- AlB3N4 (P-6m2), at 0.5 GPa: GFN1-xTB (tight binding) volume 11.5 Å³ per atom
- alpha-Si3N4 (P31c), -1.2% uniaxial strain along [0001]: PBE lattice constant a 7.830 Å, lattice constant c 5.592 Å, density 3.138 g/cm³, mean distance to the nearest neighbour 1.735 Å, shortest distance from Si to its first shell of neighbours 1.727 Å, longest distance from Si to its first shell of neighbours 1.755 Å [experimental value: unstrained Si3N4 (α, P31c): density 3.2 g/cm³ (ceramic, hot pressed); unstrained Si3N4 (α, hexagonal, P31c): a = 7.8 Å]
- WCrO6 (P4/mmm): PBEsol density of states within about 0.2 eV of the Fermi level 0.429 states/eV per atom, shear modulus (Hill average) 119.6 GPa, Young's modulus (Hill average) 307.1 GPa, elastic constant C11 591.6 GPa, elastic constant C12 57.67 GPa, elastic constant C13 59.70 GPa
- PbZnNCl (P3m1), -1.5% biaxial strain in the (0001) plane: LDA mean electron mass 0.31 electron masses
- Ge3Sn (P-6m2): r2SCAN (remark: without LO-TO splitting) top optical phonon 279 cm⁻¹
- SnZnGe2N4 (Cm): PBE0@PBE theoretical smallest direct gap 2.143 eV
- Pd2Pb3 (P-3m1): PET-MAD-S 1.6 (machine-learned potential) energy of formation -0.21 eV per atom
- CdZn2O3 (P3m1): PBEsol energy of formation -1.29 eV per atom
- In2GeSiO7 (Cm): HSE06@PBE theoretical smallest direct gap 4.274 eV
- Si2AsP, sheet, -1% biaxial strain in its plane: AM05 theoretical band gap 1.80 eV
- Sc3AlB2N6 (Amm2): rev-vdW-DF2 energy of formation -0.83 eV per atom
- Sr3HfTiO7 (I4mm): SevenNet-l3i5 (machine-learned potential) volume 14.2 Å³ per atom
- Ga6SeS5 (Cm), +3% biaxial strain in the (100) plane, other dimensions held: PBE+D3(BJ) (remark: doubtful) energy relative to the unstrained cell 10.48 meV/atom
- wurtzite CdTe (P63mc), -3% biaxial strain in the (0001) plane: r2SCAN mean electron mass 0.09 electron masses [experimental value: unstrained CdTe (zincblende, F-43m): electron mass 0.11 m_e (300 K)]
- HfZrTi2Si4 (Pm): vdW-DF density of states within about 0.2 eV of the Fermi level 0.306 states/eV per atom
- In2GaN3 (P3m1): PBE volume 14.7 Å³ per atom